DFT results

| Compound | Case | Functional | Remark | Segregation energy from the ninth atomic layer to the third atomic layer (under a dimer row) (negative if favourable) [eV] |
|---|---|---|---|---|
| clean P-terminated Si(001)-2×1 | neutral In atom on Si's site, A_cell = 2.36 nm² | r2SCAN+rVV10 | this method missed its lab check; includes a rearrangement of the surface | 0.21 |
| hydrogen-passivated silicon (001) 2×1 surface at −3.0% strain parallel to the surface | neutral Te atom on Si's site, in-plane supercell area 2.22 nm² | RPBE//r2SCAN+rVV10 | r2SCAN+rVV10 missed its lab check; includes a rearrangement of the surface | -0.34 |